According to r²SCAN+rVV10 on rev-vdW-DF2 geometries, an ordered monolayer of the phosphonic acid C11H26NO3P (R-PO(OH)2 → RPO3H* + H*, R = 11-aminoundecyl, H* on a surface anion) on bare α-Al2O3(0001) (2.56 molecules per nm², 1 per cell) (remark: this kind of calculation missed its lab check; such changes were mostly too negative; protons moved, so the layer isn't quite the equation's product; includes a rearrangement of the surface) has a work function change upon coating (vacuum level shift, no band bending) of -0.05 eV. At the RPBE on r²SCAN geometries level, Os diffusing by the vacancy mechanism in titanium mononitride (TiN) (space group Fm$\bar{3}$m, #225) (occupying the N lattice site, associated with a missing N atom) (remark: not checked against measurements) shows a vacancy–solute binding energy, positive for attraction of 0.18 eV. At the r²SCAN with HSE06 band edges level, Ir on W's site in WO3 (space group P21/c) (in the growth that favours it most, with chemical potentials relative to the elements of -0.66 eV for Ir and -5.96 eV for W) (remark: not checked against measurements) shows an energy of formation for net charge +3 with the electron chemical potential at the VBM of -0.64 eV, an energy of formation for net charge +2 with the electron chemical potential at the VBM of 0.10 eV, an energy of formation for net charge +1 with the electron chemical potential at the VBM of 1.20 eV, an energy of formation for net charge 0 with the electron chemical potential at the VBM of 2.31 eV, an energy of formation for net charge -1 with the electron chemical potential at the VBM of 4.02 eV and an energy of formation for net charge -2 with the electron chemical potential at the VBM of 6.28 eV. At the GGA-PBEsol level, the Si-terminated fluorite CoSi2(111) / 4 atomic planes of hcp Ti(0001) / Si-terminated fluorite CoSi2(111) junction (stacking sequence from the bottom, 7:12:7 surface-cell match, coherency strain at most 1.5%, relative azimuthal rotation of close-packed rows between neighbours 11° then 11°, untwinned leads of identical orientation) (remark: the same calculation in r2SCAN missed its lab check; an idealized interface; a layer is distorted or partly rebuilt) shows a work of adhesion (between the lower CoSi2 and the Ti) of 4.13 J/m² and a work of adhesion (W$_{adh}$) of the upper CoSi$_2$ to the Ti interlayer of 4.25 J/m^2.